| formula | symmetry | measured | method | result |
|---|---|---|---|---|
| monoclinic Y5P4Se | C2/m | - | r2SCAN | ΔEf -2.0 eV atom⁻¹ |
| La3Ni4Zn7 | C2/m | - | r2SCAN | ΔEf -0.3 eV atom⁻¹ |
| Ca2MnCu3Ge4 | P-4m2 | - | r2SCAN | EFG Vzz (Ca) 1.00 ×10²¹ V/m²; EFG asymmetry parameter η at the Ca site 0.39; magnitude of e²qQ/h at the Ca site 0.991 MHz; max. NQR freq. (Ca) 0.209 MHz; EFG Vzz (Mn) 0.01 ×10²¹ V/m² |
| alpha-manganese(II) sulfide | Fm-3m | refractive index = 2.7 (at 589 nm, 6-coordinate polymorph), electronic permittivity = 6.2 (α) | r2SCAN shifted to the HSE06 gap | long-wavelength index of refraction 2.64; ε∞ 6.96; optical constant n at 589 nm 2.79; Abbe number Vd 14; absorption threshold for vertical transitions at α = 1 μm⁻¹ 3.55 eV; calculated absorption threshold measured from the band-gap energy 0.68 eV |
| TlScS2 | R-3m | - | r2SCAN | electron DOS mass mde 1.7 m_0; effective conduction band density of states (300 K) 5.8e+19 cm^-3; energy offset of the second conduction band from the first 0.29 eV; hole effective mass 0.36 m_0; valence band DOS mass 0.47 m_0; Nv at 300 K 8.1e+18 cm^-3 |
| pabstite (SnBaSi3O9) | - | - | r2SCAN | ΔE(VB1–VB2) 0.12 eV |
| orthorhombic AgPtSr3 | Cmmm | - | r2SCAN | total DOS at the Fermi energy calculated with SOC 0.29 per eV per atom |
| rhombohedral HfSrAs2 | R-3m | - | r2SCAN | avg. Bader vol. (Sr) 18.9 Å3; avg. Bader vol. (Hf) 14.6 Å3; avg. Bader vol. (As) 32.5 Å3 |
| CaPd4GaSn2 | R-3m | - | r2SCAN | total DOS at the Fermi energy calculated with SOC 0.38 per eV per atom |
| triclinic C23H28NO3P | P1 | - | r2SCAN+rVV10 | hole effective mass at 2° from [011] 7.3 m_0; mh at 2° to the (100) plane normal 12 m_0 |
| cubic PuFeK2O6 | Fm-3m | - | r2SCAN+U | minimum Pu–O interatomic distance 2.01 angstrom; minimum Fe–O interatomic distance 2.02 angstrom; minimum K–O interatomic distance 2.85 angstrom |
| Zr2WMn3 | R-3m | - | r2SCAN | EFG Vzz (Zr) 1.19 ×10²¹ V/m²; EFG asymmetry parameter η at the Zr site 0.00; magnitude of e²qQ/h at the Zr site 5.06 MHz; max. NQR freq. (Zr) 1.52 MHz; EFG Vzz (W) 6.68 ×10²¹ V/m²; EFG asymmetry parameter η at the W site 0.00 |
| tetragonal Mn7CuLa8O24 | P4/mmm | - | r2SCAN+U | Cu local moment -0.53 μB |
| rhombohedral Ru2Ni7La3 | R-3m | - | r2SCAN | mean Bader effective charge QB of La 1.23 e; mean Bader effective charge QB of Ni -0.42 e; mean Bader effective charge QB of Ru -0.37 e |
| monoclinic KAs2 | C2/m | - | r2SCAN+rVV10 | average electron effective mass 0.21 m_0 |
| orthorhombic MnWB2 | Amm2 | - | r2SCAN | unsigned on-site spin magnetic moment (Mn, w/ SOC) 2.60 μB |